DFT results

compound  case  method  remark  lower limit of log₁₀[r_uptake(H-terminated Ge)/r_uptake(SiO2)] at 250 °C  lower limit of log₁₀[r_uptake(H-terminated Ge)/r_uptake(SiO2)] at 400 °C  upper-bound log10 relative uptake rate on H-passivated Ge with respect to SiO2 at 250 °C  upper-bound log10 relative uptake rate on H-passivated Ge with respect to SiO2 at 400 °C
H-terminated Ge(100)-(2×1) (one H per dimer atom) vs. a-SiO2 (4.1 OH/nm²)  initial uptake of SnCl4 with no inhibitor, 10 Pa precursor partial pressure  transition-state theory on HSE06-D3(BJ)//r2SCAN+rVV10 (no better than guessing on published processes)  r2SCAN+rVV10 missed its lab check on sticking probabilities; first steps on ideal surfaces, not a film's selectivity; one patch of a glass that a learned potential made; the limits are for a further step that takes 1 s or no time; the slab has a lower form; this approach missed its lab check on selectivity; uptake on H-terminated Ge is rough; uptake on SiO2 may be too low  -4.1  -2.9  -2.6  -1.8